Simulation summary

Calculations on Sr3Au4Cu2 (space group C2/m) with r²SCAN yield a formation energy from the elements of -0.60 eV atom⁻¹.
With r²SCAN, we obtain for TiW2Mn (space group No. 216) a formation energy from the elements of 0.02 eV atom⁻¹.
Calculations on ordered Ba0.5Sr0.5PbO2 (space group No. 65) with r²SCAN yield a formation energy from the elements of -1.97 eV atom⁻¹.
With r²SCAN, we obtain for BaTa2O6 (space group No. 162) a formation energy from the elements of -3.29 eV atom⁻¹.
With r²SCAN, we obtain for Ba3Mg4Au4 (space group No. 71) a formation energy from the elements of -0.62 eV atom⁻¹.
With BEEF-vdW, we obtain for ZrTe5 (space group No. 63) (remark: doubtful: it includes the strain energy of another functional's geometry) a formation energy from the elements of -0.47 eV atom⁻¹.
Calculations on ordered Zr0.75Ti0.25Pd3 (space group No. 164) with SevenNet-l3i5 (machine-learned potential) yield a formation energy from the elements of -0.76 eV atom⁻¹.
With r²SCAN, we obtain for Ti5Ru4Pd (space group No. 123) a formation energy from the elements of -0.76 eV atom⁻¹.
Calculations on ordered ScAgTiSe2.5S1.5 (space group No. 8) with PBEsol yield a formation energy from the elements of -1.15 eV atom⁻¹.
Calculations on Ba2PdCuP2 (space group P-6m2) with PBEsol yield a formation energy from the elements of -0.89 eV atom⁻¹.
With PET-OMAD-S (machine-learned potential), we obtain for Zr2ZnN (space group No. 63) a formation energy from the elements of -1.20 eV atom⁻¹.
Calculations on Y6P2SbAs3 (space group Cm) with PET-OMAD-S (machine-learned potential) yield a formation energy from the elements of -1.54 eV atom⁻¹.